## InGaAl2O6 [R3], neutral In-on-Al antisite (site 1 of 2), 40-atom cell
HSE06@PBE results
calculated largest Eg near the Fermi energy: 4.489 eV
calculated occupied-unoccupied gap: 4.489 eV

## NbAl [P-6m2], (11-20) surface, 10.3 Å film
PBE results
specific surface energy: 1.80 J m-2

## orthorhombic ordered AlP0.6As0.4 [Imm2, #44], (100) surface, 7.9 Å thick film
PET-MAD-S 1.6 (machine-learned potential) results
specific surface energy: 0.91 J m-2

## tetragonal cesium superoxide, (100) surface, 11.2 Å thick film
PBE results
specific surface energy: 0.19 J m-2

## rhombohedral CoNi [R-3m, #166], (11-20) surface, 4.9 Å thick film
PBEsol results
magnetization M: 1.25 Bohr magnetons per atom

## trigonal Al3PAsSb [P3m1, #156], As_P (q = 0) defect, 24-atom host supercell, chemical potentials taken from the elemental phases
PET-OMat-S (machine-learned potential) results
ΔEf: 0.16 eV

## cubic ZnTe (zinc telluride) [F-43m, #216], (110) surface, 19.7 Å thick film
PBEsol results
remark: doubtful: it includes the strain energy of another functional's geometry
specific surface energy: 0.34 J m-2
lab value: surface energy 0.56 J/m² ((110) face, fracture energy, fracture experiments)

## rhombohedral GeBiSbTe4 [R3m, #160], nanosheet, 1 monolayer
r²SCAN+rVV10 results
remark: doubtful
electron affinity χ: 4.08 eV

## hexagonal CaZn3Cu2 [P6/mmm, #191]
PBEsol results
formation energy: -0.21 eV/atom

## orthorhombic In2GaP2As [Imm2, #44]
MACE-MPA-0+D3(BJ) (machine-learned potential) results
mean atomic volume: 24.9 Å^3/atom

## trigonal TiSi2TaC4 [P3m1, #156], V_Ta (q = 0) defect, 32-atom host supercell, chemical potentials taken from the elemental phases
PBE results
ΔEf: 3.95 eV

## monoclinic SnSSe [C2/m, #12]
r2SCAN results
calculated minimum vertical band gap: 1.261 eV

## trigonal PtSTe [P3m1, #156], (11-20) surface, 7.7 Å thick film
LDA results
electron work function: 5.31 eV

## trigonal ordered Mg0.5Zn0.5O [P3m1, #156], (11-20) surface, 4.9 Å thick film
PBE results
mean NN distance: 1.926 angstrom
film thickness t from the outermost nuclear positions: 3.324 angstrom
shortest interatomic contact: 1.887 angstrom

## chalcopyrite AgGaS2 [I-42d], Mg substituting for Ag, 1 in 8
PBE+D3(BJ) results
remark: doubtful: it includes the strain energy of another functional's geometry
energy of substitution: -1.07 eV

## B3 zinc oxide
PBE results
length of lattice vector a: 4.629 angstrom
mass density: 5.450 g/cm3
mean NN distance: 2.004 angstrom
mean Zn–neighbor distance (4 nearest neighbors): 2.004 angstrom
lab value: a = 4.463 Å (zinc blende); ZnO (hexagonal (6mm), P63mc): density 5.68 g/cm³ (single crystal)